Calculated properties

| Crystal | Case | Functional | Remark | Result |
|---|---|---|---|---|
| the third transition state in the aqueous cleavage of the Si-O bond of SiF3-OSO2OH (a cluster model of SiO2 in sulfuric acid) by OH⁻ | 3 further explicit waters, etchant at 1 mol/L, associative path; at this point: Si-O breaks | ωB97M-V/SMD//B3LYP-D4 | - | bond order (Wiberg) of the Si–O linkage to the departing fragment 0.23; IAO net charge q(Si) of the central atom 2.06 e; leaving O atom charge (IAO) -0.96 e |
| an adlayer of atomic H on Ni/Si-terminated NiSi(010) (axes b < a < c) | 1.16 nm² cell | RPBE//rev-vdW-DF2 | not checked against measurements | average formation energy per adsorbed species at 0.9 per square nanometre, relative to H2 in the gas phase -0.33 eV; average formation energy per adsorbed species at 3.5 per square nanometre, relative to H2 in the gas phase -0.35 eV; average formation energy per adsorbed species at 6.9 per square nanometre, relative to H2 in the gas phase -0.36 eV; average formation energy per adsorbed species at 10.4 per square nanometre, relative to H2 in the gas phase -0.24 eV; average formation energy per adsorbed species at 13.9 per square nanometre, relative to H2 in the gas phase -0.16 eV; average formation energy per adsorbed species at 17.3 per square nanometre, relative to H2 in the gas phase -0.04 eV |
| the reaction Mo(CH2CHCH2)Cp(CO)2* → Mo(CH2CHCH2)Cp(CO)* + CO* on Mo(110) precovered with 2.9 CH2CHCH2 per nm² | 1.75 nm² cell | optB88-vdW//rev-vdW-DF2 | the same calculation in rev-vdW-DF2 missed its lab check on clean surfaces' barriers; the layer rearranges into a higher form than its reference, and a lower one may exist; the search may have missed a lower arrangement of the layer; only an estimate, as no saddle converged | Ea,app (from the gas-phase reactant) -1.95 eV; coverage-induced shift of the transition-state energy from its clean-surface value, both relative to the gas phase 2.56 eV |
| Si(100)-(2×1), with one H on each dimer atom | one impact of a neutral 25 eV Ar atom, incident along the normal, aimed at a point 0.1 Å from the middle of the widest gap between the top atoms, on a line that passes 1.91 Å from Si 1.2 Å below the top and 0.15 Å from Si 2.5 Å below the top, slab at 0 K, depths below the host's highest atom, negative above it | r²SCAN molecular dynamics | the slab is thin for this impact; one trajectory, not a mean | instantaneous depth of the bombarding particle 39.9 fs into the trajectory 1.09 Å; instantaneous depth of the bombarding particle 41.8 fs into the trajectory 1.19 Å; instantaneous depth of the bombarding particle 166.4 fs into the trajectory 2.22 Å; instantaneous depth of the bombarding particle 291.8 fs into the trajectory 3.09 Å; instantaneous depth of the bombarding particle 417.2 fs into the trajectory 3.77 Å; instantaneous depth of the bombarding particle 542.6 fs into the trajectory 3.41 Å |